First-principles data

compound	symmetry	method	energy of formation [eV/atom]
C7H5AgN2	P21/c	r2SCAN+rVV10	0.04
ScTiV2O6	R3	r2SCAN+U	-3.04
C10H8BrN3O2	P-1	r2SCAN+rVV10	-0.03
GeTeBr	C2/m	r2SCAN+rVV10	-0.28
ordered Cs0.5K1.5O	Pn-3m	r2SCAN+rVV10	-1.15
Mn23B6	Fm-3m	r2SCAN	-0.15
RbGdCu2P2	P-3m1	r2SCAN	-0.82
La3Pd2In3	C2/m	r2SCAN	-0.77
Pb2Cm2O7	Fd-3m	r2SCAN	-2.20
TiSnBi	Fddd	r2SCAN	-0.16
Y3Al2Sn2	Immm	r2SCAN	-0.68
CsNa2CrH6	Pnnm	r2SCAN	-0.24